Simulation summary

formula & symmetry & case & method & remark & result \\
\hline
4H-carborundum & - & substitutional copper on the silicon site, minimum-energy configuration at every charge state & DD-r2SCAN & not checked against measurements & (-/2-) double acceptor level above the valence band 2.15 eV; pressure coefficient of the (-1/-2) transition level relative to the valence band maximum 6 meV/GPa; d[E$_{C}$ − ε(-1/-2)]/dP -3 meV/GPa \\
amorphous mixed oxide of indium, gallium and zinc in the atomic proportions 1:1:2 & - & O atom (bonded to 1 In, 1 Ga and 2 Zn; 3.83 Å from the defect) at interstitial H (charge -1; as H on metal; nearest metals Zn at 1.7 Å, Zn at 1.9 Å, In at 2.2 Å, Zn at 2.7 Å and Ga at 3.5 Å) & LAK on r2SCAN geometries & such values missed their lab check; a learned potential made the glass; usually not the lowest form at this charge & ¹⁷O quadrupolar coupling constant C_Q 2.85 MHz \\
amorphous mixed oxide of indium, gallium and zinc in the atomic proportions 4:1:1 & - & O atom (bonded to 3 In at 2.05 to 2.11 Å), sample 1, generated by quenching, no defect introduced & r2SCAN with semicore states & such values missed their lab check; a learned potential made the glass & ¹⁷O quadrupolar coupling constant C_Q 4.99 MHz \\
SiOCH, modeled as methylated amorphous SiO$_{2}$ with 2.8 Si-CH$_{3}$ and 1.4 OH per nm² & - & reaction O-H* + MoCp2H2 → O-MoH(C5H5)2* + H2 (MoCp2H2 = bis(cyclopentadienyl)dihydridomolybdenum), 1.45 nm² surface unit cell & ωB97M-V//r2SCAN+rVV10 & not checked against measurements; one patch of a glass that a learned potential made; the slab may have a lower form & ΔE, separated reactants → adsorbed products -0.64 eV; energy of the separated products relative to the separated reactants -0.53 eV; desorption energy of the gaseous by-product 0.11 eV \\
Si(100)-(2×1):H with one H on each dimer atom & - & etch step (*Si)SiF3 + F(g) → *Si• + SiF4(g) (F• breaking the last Si-Si back bond; once the site has reacted with 2 HF), surface unit cell of 1.18 nm² & r2SCAN+rVV10 & not checked against measurements & net reaction energy including product desorption, relative to the separated reactants -4.21 eV \\
L10 PtZn & #123 & - & optB88-vdW//rev-vdW-DF2 & not checked against measurements & Gibbs energy of formation, harmonic approximation, 200 °C -0.546 eV atom⁻¹; Gibbs energy of formation, harmonic approximation, 300 °C -0.542 eV atom⁻¹; Gibbs energy of formation, harmonic approximation, 400 °C -0.538 eV atom⁻¹ \\
gas-phase DEA reaction WCl$_{2}$(OH) + e⁻ → WCl(OH)⁻ + Cl & - & - & B2GP-PLYP-D3(BJ)//ωB97X-D3(BJ) & not checked against measurements & thermochemical onset at 0 K 3.10 eV \\
theta-aluminium oxide & - & substitutional nitrogen on the oxygen site, charge 0, spin 1/2, on the O site with 3 Al at a mean 1.79 Å, about Cs symmetry, nucleus: O with 3 Al at 1.76 to 1.88 Å, 2.61 Å from the atom with the most spin & DD-PBE0 on HSE06 geometries & - & isotropic hyperfine parameter a for ¹⁷O -22.9 MHz; axial component of the ¹⁷O hyperfine tensor, (A∥ − A$_{iso}$)/2 -8.88 MHz; ¹⁷O quadrupole coupling constant 3.23 MHz; N↑ − N↓ in the atom's Voronoi cell 0.050 electrons \\
CH$_{3}$C(CH$_{3}$)NH/ε-TaN(10$\bar{1}$1) (N-terminated surface) & - & - & r2SCAN+rVV10//rev-vdW-DF2 & the same calculation in rev-vdW-DF2 missed its lab check on binding energies & adsorption Gibbs free energy ΔG$_{ads}$(T, p) at T = 200 °C and p = 10 Pa, harmonic approximation -1.90 eV; adsorption Gibbs free energy ΔG$_{ads}$(T, p) at T = 300 °C and p = 10 Pa, harmonic approximation -1.61 eV; adsorption Gibbs free energy ΔG$_{ads}$(T, p) at T = 400 °C and p = 10 Pa, harmonic approximation -1.32 eV \\
interstitial W inside the layer in free-standing monolayer 2H-WSe2 & - & - & dielectric-dependent range-separated hybrid r2SCAN & a charge is only barely stable & favoured charge state q for E$_{F}$ in the middle of the gap 0.00 e; most positive thermodynamically stable charge 2 e; most negative stable charge state -1 e \\
gaseous Ir(NH2) & - & name: amidoiridium & B2GP-PLYP-D3(BJ)//ωB97X-D3(BJ) & not checked against measurements & adiabatic ionization potential 8.08 eV \\
Co–Zr pair (neutral atoms, isolated) & - & lowest state identified, atoms colliding head-on, vs. initial relative kinetic energy & scalar-relativistic PBE0 & not checked against measurements & r$_{min}$ at 1000 eV 0.594 Å; r$_{min}$ at 3000 eV 0.4142 Å \\